formula  space group  system  functional  remark  maximum host-atom displacement Δr_max [Å]
ZrLiCsF6  P312, No. 149  He_i^{×} defect, 27-atom host supercell  r²SCAN  -  0.039
K2RbCsCl4  P2/m, No. 10  Cl_i^{×} defect, 32-atom host supercell  r²SCAN  -  0.539
Sc5CSe4  I4/m, No. 87  C_i^{×} defect, 30-atom host supercell  r²SCAN  -  0.676
PdSrP  P-6m2, No. 187  Pd_i^{×} defect, 24-atom host supercell  r²SCAN  -  0.322
SnZrHf2Se8  P2/m, No. 10  Li_i^{×} defect, 24-atom host supercell  rVV10  -  0.288
elpasolite LaNaCs2Cl6  -  Cl_i^{×} defect, 30-atom host supercell  r²SCAN  doubtful: the cell's symmetry or starting geometry may have kept it from a lower structure  0.519
SnGe5  P3m1, No. 156  Va_Ge^{×} defect (site 3 of 10), 48-atom host supercell  r²SCAN  -  2.358
TiMg2SiN4  Pmn21, No. 31  Cu_i^{×} defect, 32-atom host supercell  r²SCAN  -  0.201
Ag2SnAsSe4  P1  neutral Se interstitial, 32-atom cell  r²SCAN  -  1.128
Zr2Ta3WC6  P-3m1  neutral O interstitial, 36-atom cell  r²SCAN  -  0.292
Al7Ti  P2/m, No. 10  N_i^{×} defect, 32-atom host supercell  r²SCAN  -  0.084
GaFe6Ge  P-6m2, No. 187  N_i^{×} defect, 24-atom host supercell  r²SCAN  -  0.137
Mo7Ag  P4/mmm  neutral Mo vacancy (site 1 of 3), 32-atom cell  r²SCAN  -  0.200
In7AlAs8  R3m  neutral In interstitial, 48-atom cell  r²SCAN  -  1.404
Zn3Pd2Sc3  P-62m, No. 189  Pd_i^{×} defect, 24-atom host supercell  r²SCAN  -  0.289
Zn5Au6Mg  C2/m, No. 12  N_i^{×} defect, 24-atom host supercell  r²SCAN  -  0.503
TiHfSi2O8  Cm, No. 8  Va_O^{×} defect (site 3 of 8), 36-atom host supercell  r²SCAN  -  0.355
CdZn3S3Se  Amm2  neutral Li interstitial, 32-atom cell  r²SCAN  -  0.128
Ni4CuIn  F-43m  neutral O interstitial, 24-atom cell  r²SCAN  not the ground state; doubtful  0.405
V3Mn2Al2  R-3m  neutral Mn-on-Al antisite, 28-atom cell  r²SCAN  doubtful  0.072
Pt8Y2P  Cm, No. 8  Y_Pt^{×} defect (site 2 of 5), 33-atom host supercell  r²SCAN  -  1.031
Al4GaAs3Sb2  I-4m2, No. 119  O_i^{×} defect, 30-atom host supercell  HSE  -  0.804
HgZn4STe4  Cm  neutral Zn vacancy (next to 1 S), 30-atom cell  r²SCAN  -  0.220
Pt3V2  I4/mmm, No. 139  B_i^{×} defect, 25-atom host supercell  r²SCAN  -  0.220